First-principles data

rev-vdW-DF2 run on Si(100)-(2×1), with one H on each dimer atom, band of the antisymmetric deformation of CH3 bonded to Si (6 modes per cell) at the reacting site after the step Si-H* + SiMe3Cl → Si-SiMe3* + HCl, 1.2 nm² cell (remark: not checked against measurements; the product may have lower forms) finished: integrated IR absorption intensity per cell, polarised along the surface normal = 3.1 km/mol